DFT results

Compound; Space group; Case; Method; Remark; Result; lab value
Y2ScInN4; P2/m, no. 10; -; PET-OMat-S (machine-learned potential); -; frequency of the lowest Γ-point optical mode (negative values denote imaginary frequencies) 98.57 cm⁻¹; -
WReS2Te2; P-6m2; -; rev-vdW-DF2; -; frequency of the lowest Γ-point optical mode (negative values denote imaginary frequencies) 15.19 cm⁻¹; -
hexagonal Y2O3; P-3m1, no. 164; sheared by +4.5% between the [11-20] and [0001] axes; DFT-PBEsol; -; "frequency of the lowest Γ-point optical mode (negative values denote imaginary frequencies) 138.7 cm⁻¹; orientationally averaged electronic relative permittivity ε_r,∞ 4.505"; unstrained Y2O3 (Ia-3): electronic permittivity 3.7 (square of refractive index)
SnSi5; P3m1; -; PET-MAD-S 1.6 (machine-learned potential); -; frequency of the lowest Γ-point optical mode (negative values denote imaginary frequencies) 68.78 cm⁻¹; -
In2Al3P4As; R3m, no. 160; -; GFN1-xTB (tight binding); -; frequency of the lowest Γ-point optical mode (negative values denote imaginary frequencies) 27.44 cm⁻¹; -
AlBNAs; P3m1; -; DFT (LDA); -; frequency of the lowest Γ-point optical mode (negative values denote imaginary frequencies) -31.75 cm⁻¹; -
LuGaO3; P63/mmc; -0.5% biaxial strain in the (0001) plane; DFT-PBEsol; -; frequency of the lowest Γ-point optical mode (negative values denote imaginary frequencies) 73.20 cm⁻¹; -
2H-SiC; P63mc, no. 186; under biaxial strain of +2% in the (11-20) plane, other dimensions fixed; MEAM (force field); -; frequency of the lowest Γ-point optical mode (negative values denote imaginary frequencies) 267.9 cm⁻¹; -
HfSiO4; I41/amd, no. 141; +1.2% [100] uniaxial strain; DFT-PBE; -; frequency of the lowest Γ-point optical mode (negative values denote imaginary frequencies) 146.7 cm⁻¹; -
PbPtCl6; R-3m; -; SevenNet-l3i5 (machine-learned potential); doubtful: it relaxed to a cell whose proportions differ from the given one's by over 8%; frequency of the lowest Γ-point optical mode (negative values denote imaginary frequencies) 11.30 cm⁻¹; -
D022 NbAl3; -; -; PET-OMAD-S (machine-learned potential); -; frequency of the lowest Γ-point optical mode (negative values denote imaginary frequencies) 176.9 cm⁻¹; -
RbKBrI; P4/mmm, no. 123; +2.4% (001) biaxial strain; DFT-PBE; -; "frequency of the lowest Γ-point optical mode (negative values denote imaginary frequencies) 28.36 cm⁻¹; orientationally averaged electronic relative permittivity ε_r,∞ 2.561; directionally averaged long-wavelength refractive index 1.600; birefringence Δn (n_e − n_o) 0.005"; -
Cd2SeTe; R3m, no. 160; -; DFT-PBEsol; -; frequency of the lowest Γ-point optical mode (negative values denote imaginary frequencies) 30.31 cm⁻¹; -
AlAs; -; uniaxially strained by +1.5% along [111], zero transverse strain; DFT-PBEsol; -; frequency of the lowest Γ-point optical mode (negative values denote imaginary frequencies) 344.9 cm⁻¹; -
Pb2HfTiO6; R3m, no. 160; -; SevenNet-l3i5 (machine-learned potential); -; frequency of the lowest Γ-point optical mode (negative values denote imaginary frequencies) -51.73 cm⁻¹; -
Mg3ZnO4; P4/mmm; -1.2% uniaxial strain along [001]; DFT-PBE; -; "frequency of the lowest Γ-point optical mode (negative values denote imaginary frequencies) 145.0 cm⁻¹; orientationally averaged electronic relative permittivity ε_r,∞ 3.662"; -
AuCrO2; R-3m, no. 166; in the AgCrO2 lattice; DFT-r2SCAN; -; frequency of the lowest Γ-point optical mode (negative values denote imaginary frequencies) 113.5 cm⁻¹; -
WNbGe2Si2; P4mm, no. 99; -; PET-MAD-S 1.6 (machine-learned potential); -; frequency of the lowest Γ-point optical mode (negative values denote imaginary frequencies) 130.6 cm⁻¹; -
cubic SrSi2; -; +1.5% (001) biaxial strain; SevenNet-0 (machine-learned potential); -; frequency of the lowest Γ-point optical mode (negative values denote imaginary frequencies) 37.62 cm⁻¹; -
PbTiCSn; Pmm2, no. 25; -; PBE+D3(BJ); -; frequency of the lowest Γ-point optical mode (negative values denote imaginary frequencies) -37.33 cm⁻¹; -
Re2AlB2; Cmmm; -; PET-OMat-S (machine-learned potential); -; frequency of the lowest Γ-point optical mode (negative values denote imaginary frequencies) 99.39 cm⁻¹; -
W4SeS7; R3m, no. 160; +0.5% (0001) biaxial strain; PBE+D3(BJ); -; "frequency of the lowest Γ-point optical mode (negative values denote imaginary frequencies) 124.5 cm⁻¹; orientationally averaged electronic relative permittivity ε_r,∞ 12.06"; -
V2CN; P4/mmm, no. 123; -1.6% (110) biaxial strain; GFN1-xTB (tight binding); -; frequency of the lowest Γ-point optical mode (negative values denote imaginary frequencies) 137.7 cm⁻¹; -
NbWS4; P-6m2, no. 187; +1% (0001) biaxial strain; PBE+D3(BJ); -; frequency of the lowest Γ-point optical mode (negative values denote imaginary frequencies) 26.84 cm⁻¹; -
Cd2HgS3; Imm2, no. 44; -1.5% (001) biaxial strain; DFT-PBEsol; -; frequency of the lowest Γ-point optical mode (negative values denote imaginary frequencies) 30.64 cm⁻¹; -
MgZnO2; P3m1, no. 156; under 10 GPa pressure; DFT-PBE; -; "frequency of the lowest Γ-point optical mode (negative values denote imaginary frequencies) 127.9 cm⁻¹; orientationally averaged electronic relative permittivity ε_r,∞ 3.662; directionally averaged long-wavelength refractive index 1.914"; -
BeZnO2; P3m1, no. 156; +0.75% (0001) biaxial strain; DFT-PBE; -; "frequency of the lowest Γ-point optical mode (negative values denote imaginary frequencies) 179.4 cm⁻¹; orientationally averaged electronic relative permittivity ε_r,∞ 3.837; directionally averaged long-wavelength refractive index 1.959; birefringence Δn (n_e − n_o) 0.046"; -
Mg2SnSiN4; I-4; -0.75% uniaxial strain along [100]; PET-OMat-S+D3(BJ) (machine-learned potential); -; frequency of the lowest Γ-point optical mode (negative values denote imaginary frequencies) 218.0 cm⁻¹; -
Pb7Sn; P3m1, no. 156; -; DFT-PBE; -; frequency of the lowest Γ-point optical mode (negative values denote imaginary frequencies) 12.46 cm⁻¹; -
TiWO5; Pmm2, no. 25; -; PET-OMAD-S (machine-learned potential); -; frequency of the lowest Γ-point optical mode (negative values denote imaginary frequencies) -61.83 cm⁻¹; -
WGeSi; I4mm, no. 107; -; PET-OMat-S (machine-learned potential); -; frequency of the lowest Γ-point optical mode (negative values denote imaginary frequencies) 173.2 cm⁻¹; -
AlBN2; P-6m2, no. 187; under 1 GPa pressure; PBE+D3(BJ); doubtful; frequency of the lowest Γ-point optical mode (negative values denote imaginary frequencies) -110.2 cm⁻¹; -